Q: What does r2SCAN give for ZrNiCuAl (space group P-3m1, trigonal)?
A: The V/N is 14.9 Å^3/atom.

Task: estimate the LDA (VWN) result for Mn2FeIr2CoGa2 (space group P-4m2, tetragonal).
Answer: D(E) averaged from about 0.4 eV below to about 0.4 eV above EF 0.762 states/eV per atom, spin polarisation of the electronic states near the Fermi level 66.91 % and maximum local spin moment 2.921 Bohr magnetons

Task: estimate the HSE06 result for Ti6NiPt (space group Pm-3, cubic) (1 + 1 superlattice).
Answer: D(E) averaged from about 0.4 eV below to about 0.4 eV above EF 0.755 states/eV per atom

Task: estimate the r2SCAN-L result for Mn2CoNi (space group Cmmm, orthorhombic) (remark: doubtful: it includes the strain energy of another functional's geometry).
Answer: ΔHf 0.09 eV/atom

Q: What does HSE06 give for SrNiS3 (space group P63/mmc, hexagonal) (remark: doubtful)?
A: The calculated band gap Eg is 0.37 eV.

Task: estimate the HSE06 result for chromium tetraboride (space group Pnnm, orthorhombic).
Answer: calculated band gap Eg 0.00 eV

Q: What does PET-OMat-S (machine-learned potential) give for WIr2Ga (space group P4/mmm, tetragonal)?
A: The incompressibility is 254 GPa.

Q: What does HSE06 give for ordered Ba0.5Ca0.5O2 (space group Cmme, orthorhombic) (2 + 2 superlattice)?
A: The calculated band gap Eg is 4.08 eV.

Q: What does PBEsol give for AlAg (space group P-6m2, hexagonal) (3 + 3 superlattice)?
A: The D(E) averaged from about 0.4 eV below to about 0.4 eV above EF is 0.333 states/eV per atom.

Q: What does PET-OMat-S (machine-learned potential) give for MnCo2Ga4 (space group P4/mmm)?
A: The incompressibility is 108 GPa.

Q: What does HISS+SOC give for Ir2In3 (space group P-3m1, trigonal)?
A: The D(E) averaged from about 0.4 eV below to about 0.4 eV above EF is 0.451 states/eV per atom.

Q: What does PET-MAD-S 1.6 (machine-learned potential) give for MoSi2-type Ti2Zn (space group I4/mmm, tetragonal)?
A: The ΔHf is -0.19 eV/atom.